Simulation summary

Q: What does r2SCAN ΔSCF on r2SCAN+rVV10 geometries give for a surface Ga atom (bonded to 4 O, and to O of the adsorbate; 1.9 Å below the adsorbate-free surface's top heavy atom) beside reacted atomic O (turned into HO2 (with OH from the slab, on Ga)) on hydroxylated β-Ga2O3(010) at a terminal OH coverage of 5.8 nm⁻² and a bridging OH coverage of 5.8 nm⁻² (θ = 0.73 nm⁻²) (remark: its lab check passed, but had no case like this; other products may be lower)?
A: The Ga 2p3/2 relative binding energy (substrate line set to zero) is 0.09 eV, the Ga 2p3/2 BE shift from the substrate line (initial-state part only) is -0.01 eV and the ΔBE_final(Ga 2p3/2) vs. substrate peak is 0.10 eV.

Q: What does HSE06 ΔSCF on r2SCAN+rVV10 geometries give for a surface Ga atom (bonded to 3 As, and to F of the adsorbate; 0.5 Å below the adsorbate-free surface's top heavy atom) beside reacted SF6 (split into F3S (with no bond to the surface), F (on In), F (on As) and F (on Ga)) on pristine In0.5Ga0.5As (110) facet (θ = 0.69 nm⁻²) (remark: its lab check passed, but had no case like this; the alloy is an ordered stand-in; other products may be lower)?
A: The Ga 2p3/2 relative binding energy (substrate line set to zero) is 0.13 eV.

Task: estimate the PBEsol ΔSCF on r2SCAN+rVV10 geometries result for a surface Ga atom (bonded to 3 As, and to N of the adsorbate; 0.2 Å below the adsorbate-free surface's top heavy atom) beside intact adsorbed SiH(NMe2)3 on pristine GaAs (110) facet (θ = 0.74 nm⁻²) (remark: its lab check passed, but had no case like this).
Answer: Ga 2p3/2 relative binding energy (substrate line set to zero) 0.06 eV

Q: What does HSE06 ΔSCF on r2SCAN+rVV10 geometries give for a Ga atom (in C2H6GaO; bonded to O and C, and to 2 O of the surface) of the adsorbed product of the step O-GaEt2* + H2O → O-GaEt(OH)* + C2H6 (earlier: GaEt3 binds at O-H and loses Et as C2H6) on amorphous InGaZnO4 with 6.9 OH per nm² (coverage 0.86 per nm²) (remark: not checked against measurements; one small patch, and a learned potential made the glass; the surface is metastable, as it has a lower form; the product may have lower forms)?
A: The ΔBE Ga 2p3/2 vs. isolated GaEt3 molecule (Ga bonded to 3 C) is -0.66 eV.